The reaction Ru(tmm)(CO)3 → Ru(tmm)(CO)2* + CO (Ru(tmm)(CO)3 = tricarbonyl(trimethylenemethane)ruthenium) at a full inhibitor layer of butylphosphonic acid (bound by BuPO3H2 + OH* → PC4H10O3* + H2O; 4.5 per nm²), less one molecule per cell, on hydroxylated m-ZrO2(-111), bridging OH coverage 4.5 nm⁻² (1.33 nm² slab cell, gas phase at 10 Pa) was studied in transition-state theory on ωB97M-V//r²SCAN+rVV10 (remark: not checked against measurements; a surface atom is drawn up, over an unknown barrier; from a constrained structure, not a true saddle; the reference layer relaxed to a lower form; with estimated vibrations), where its log10 of the rate constant of the reaction from the adsorbed state in s⁻¹ (250 °C) equals -46.6.
Within harmonic transition-state theory on rev-vdW-DF2, the reaction Rh(hfac)(CO)2* → Rh(hfac)(CO)* + CO* on Rh(211) (hfac: hexafluoroacetylacetonate) (remark: this method missed its lab check on barriers) is found to have a log10 of the forward rate constant in s⁻¹ (200 °C) of 11.3, a log10 of the forward rate constant in s⁻¹ (300 °C) of 11.4, a log10 of the forward rate constant in s⁻¹ (400 °C) of 11.5, a log10 of the backward rate constant in s⁻¹ (300 °C, per site at unit coverages) of 6.8 and a log10 of the reaction probability per collision from the gas (300 °C) of 0.0.
A C atom (bonded to 4 C) of intact adsorbed tBuCOOH on Mo(110) with half a monolayer of O adsorbed at three-fold hollows in a (2×1) pattern (coverage 0.89 × 10¹⁴ cm⁻²) was studied in r²SCAN ΔSCF on r²SCAN+rVV10 geometries (remark: its lab check passed, but had no case like this; the hole is probably overscreened in this small cell), where its core-level C 1s binding energy (from the Fermi level, calibrated to one measured line) equals 285.87 eV.
Within transition-state theory on rev-vdW-DF2//r²SCAN+rVV10, the reaction SiH2Cl2(g) → SiH2Cl* + Cl* (dissociative adsorption) at the two atoms of one dimer (bare Si and bare Si) on Si(001)-(2×1) with H on the surrounding sites and one Sn atom in the nearest non-bonded equivalent top-layer site (2.36 nm² simulation cell) (remark: r2SCAN+rVV10 missed its lab check on barriers) is found to have a log10 of the rate of crossing the barrier in s⁻¹ (from the gas at 1 Torr, per free site, 400 °C) of 3.0, a log10 of the rate of crossing the barrier in s⁻¹ (from the gas at 1 Torr, per free site, 600 °C) of 2.6, a log10 of the rate of crossing the barrier in s⁻¹ (from the gas at 1 Torr, per free site, 800 °C) of 2.5, a log10 of the rate of crossing the barrier in s⁻¹ (from the gas at 1 Torr, per free site, 1000 °C) of 2.4, a log10 of the rate constant of crossing the barrier in s⁻¹ (from the adsorbed state, 400 °C) of 11.3 and a log10 of the rate constant of crossing the barrier in s⁻¹ (from the adsorbed state, 600 °C) of 11.4.